compound; space group; case; method; remark; log10 of the vacancies per host atom needed to trap half of the C (100 °C); log10 of the vacancies per host atom needed to trap half of the C (400 °C); log10 of the vacancies per host atom needed to trap half of the C (800 °C)
IrO2; P42/mnm; C trapped at a vacancy of O; RPBE on rescaled r2SCAN geometries; not checked against measurements; -57.0; -31.6; -19.7